First-principles data

* Mg4AgGa5 (P4/mmm), (110) surface, 8.4 Å film: GGA-PBEsol density of states within about 0.2 eV of the Fermi level 0.421 states/eV per atom
* AgCuAu₂Sn₂ (Cmme), (110) slab, 8.0 Å thick layer: r2SCAN+SOC density of states within about 0.2 eV of the Fermi level 0.382 states/eV per atom
* La2Pd6In (P-3m1), (10-11) surface, 15.5 Å film: HSE density of states within about 0.2 eV of the Fermi level 0.253 states/eV per atom
* TaSiC2 (Cm), (010) surface, 8.1 Å film: rev-vdW-DF2 density of states within about 0.2 eV of the Fermi level 0.406 states/eV per atom
* Y₃PdAg₂ (P3̄m1): GGA-PBEsol density of states within about 0.2 eV of the Fermi level 0.666 states/eV per atom, shear modulus (Hill average) 30.32 GPa, Young's modulus (Hill average) 81.13 GPa, elastic constant C11 125.5 GPa, elastic constant C12 66.17 GPa, elastic constant C13 58.87 GPa
* YB (Cmcm), (100) slab, 7.0 Å thick layer: GGA-PBEsol density of states within about 0.2 eV of the Fermi level 0.655 states/eV per atom
* Li₂BaCd₂Ge₂ (R3̄m), (101̄1) slab, 11.7 Å thick layer: LDA density of states within about 0.2 eV of the Fermi level 0.240 states/eV per atom
* BiSb₂Te₄ (R3̄m), 2D sheet, 1 layer thick: HSE03 (remark: doubtful) density of states within about 0.2 eV of the Fermi level 0.507 states/eV per atom
* Al₂B₃As₃Sb₂ (Imm2), (010) slab, 3.7 Å thick layer: rev-vdW-DF2 (remark: doubtful: the cells may differ in a second way, such as a distortion that only some of them made, so their differences needn't come from the stated change) density of states within about 0.2 eV of the Fermi level 0.365 states/eV per atom
* AgSnBi (I4mm), (100) slab, 8.4 Å thick layer: HSE density of states within about 0.2 eV of the Fermi level 0.428 states/eV per atom
* MgAg₃ZnGa (P2₁/m), (100) slab, 14.8 Å thick layer: GGA-PBEsol (remark: doubtful) density of states within about 0.2 eV of the Fermi level 0.364 states/eV per atom
* Ir₂Ni (Pnma), (001) slab, 15.8 Å thick layer: HSE density of states within about 0.2 eV of the Fermi level 0.925 states/eV per atom
* TaW₂Mo, (010)-oriented film, ~11 Å thick, indexed on the ordered crystal's axes: HSE density of states within about 0.2 eV of the Fermi level 0.481 states/eV per atom
* TiIrO₄ (I4₁md), (110) slab, 6.9 Å thick layer: HSE density of states within about 0.2 eV of the Fermi level 0.255 states/eV per atom
* MgScPtAu (F-43m), (110) surface, 4.6 Å film: HSE (remark: doubtful) density of states within about 0.2 eV of the Fermi level 0.470 states/eV per atom
* Ta₃MoN₄ (P2/m), (110) slab, 12.5 Å thick layer: r²SCAN density of states within about 0.2 eV of the Fermi level 0.378 states/eV per atom